{"compound": "Ni3Co3Mg2C2", "space_group": "Pmmm, no. 47", "method": "PET-OMat-S (machine-learned potential)", "average volume per atom [Å^3/atom]": 11}
{"compound": "PtNbSi2", "space_group": "Pmmm, no. 47", "method": "PET-OMAD-S (machine-learned potential)", "average volume per atom [Å^3/atom]": 14}
{"compound": "SiGe5N8", "space_group": "I-4, no. 82", "method": "PBE", "average volume per atom [Å^3/atom]": 11}
{"compound": "Ge2SbInS5", "space_group": "P3m1, no. 156", "method": "rVV10", "average volume per atom [Å^3/atom]": 23}